MS-B86bl gives a neutral silicon monovacancy (site 1 of 3) in tetragonal Zr2RhPt3Si4 (space group P-4m2) (calculated in a cell of 40 atoms) a density of states within about 0.4 eV of the Fermi level of 0.332 states/eV per atom.
Experiment gives AgI (cubic) a band gap of 2.8 eV. SCAN+rVV10 gives AgI (space group P63mc) a calculated widest gap near the Fermi level of 1.784 eV and a calculated gap between filled and empty levels of 1.784 eV.
HSE06 gives the (10-11) surface plane of rhombohedral lanthanum lutetium oxide (space group R-3) (d_slab = 9.6 Å) a surface energy of 1.3 J/m².
r2SCAN predicts that the (001) surface of Zr2VMnGe2 (space group P-4m2) (14.1 Å film) (remark: doubtful) has a calculated band gap of 0.0 eV.
r2SCAN predicts that HfTi3C2N2 (space group R3m) has an energy of formation of -1.5 eV per atom.
WC gives the (100) surface plane of tetragonal Cs2CdGeTe4 (space group I-42m) (d_slab = 18.0 Å) an ionization potential of 5.1 eV.
r2SCAN gives the (10-11) surface plane of trigonal Ti6NO (space group P-31c) (d_slab = 8.0 Å) a density of states within about 0.2 eV of the Fermi level of 0.902 states/eV per atom.
r2SCAN predicts that a substitutional zirconium impurity at the bismuth site in orthorhombic BiGaO3 (space group Pcca) (1 of 8 replaced) has a net spin moment of the cell of 1 μB and a largest spin moment on one atom of 0.118 μB.
r2SCAN+rVV10 gives monoclinic ScZrFeSi2 (space group C2/m) a density of states within about 0.4 eV of the Fermi level of 0.605 states/eV per atom.
LDA predicts that tetragonal SnTe3 (space group P4/mmm) (remark: doubtful) has a mean Fermi velocity of 10.23 10⁵ m/s.
r2SCAN+rVV10 gives orthorhombic Ca4Pd3Zn (space group Pmm2) a calculated band gap of 0.0 eV.
PBEsol predicts that a neutral platinum monovacancy (site 3 of 3) in tetragonal Ca2MgPt4Al3 (space group P-4m2) (40-atom supercell, referenced to the pure elements) has a defect formation energy of 2.6 eV.
HSE06 gives KNaWO2F4 (space group P4/nmm) a calculated widest gap near the Fermi level of 4.087 eV and a calculated gap between filled and empty levels of 4.087 eV.
HSE06 gives Ni2InBi (space group P-6m2) a density of states within about 0.4 eV of the Fermi level of 0.397 states/eV per atom.
MACE-MPA-0 (machine-learned potential) gives the (110) surface plane of tetragonal VTaNbC3 (space group I4mm) (d_slab = 6.5 Å) a surface energy of 1.7 J/m².
HSE06 predicts that the (11-20) surface of Cs2Rb2HgBi2 (space group R-3m) (9.5 Å film) has an ionization potential of 3.0 eV.
PBEsol+DMFT predicts that tetragonal CrPd4 (space group I4/m) (remark: not the ground state) has a largest lasting moment of a d shell in the paramagnet of 4.193 μB and a largest instantaneous moment of a d shell of 4.306 μB.
HSE06 predicts that monoclinic RbTlIn2I4 (space group P2/m) (remark: doubtful) has a mean electron mass of 0.34 electron masses.
r2SCAN predicts that P substituting for S (next to 2 Th) in Cs2ThH2S4 (space group P-1) (1 in 16) (remark: doubtful) has a largest spin moment on one atom of 0.571 μB.
HSE06 predicts that a neutral silver-on-copper antisite defect (site 2 of 3) in tetragonal AgCu3Zn4 (space group P4/mmm) (32-atom supercell, referenced to the pure elements) (remark: doubtful: it includes the strain energy of another functional's geometry) has a defect formation energy of 0.3 eV.
PBEsol gives a substitutional calcium impurity at the gadolinium site in orthorhombic Gd2SnS5 (space group Pbam) (1 of 8 replaced) a lattice constant a of 7.594 Å, a lattice constant b of 11.11 Å, a lattice constant c of 3.841 Å, a mean distance from the doped site to its 8 nearest neighbours of 2.914 Å and a change in volume per atom of -0.911 %.
PBEsol gives the (11-20) surface plane of rhombohedral LaNiO3 (space group R-3c) (d_slab = 10.8 Å) a work function of 5.5 eV.
r2SCAN predicts that orthorhombic Fe4PdNi5 (space group Pmmm) has a net moment of 1.5 μB per atom.
r2SCAN+D3(BJ) predicts that C substituting for N (site 1 of 4) in InAl3N4 (space group P21) (1 in 16) has a net spin moment of the cell of 1 μB and a largest spin moment on one atom of 0.448 μB.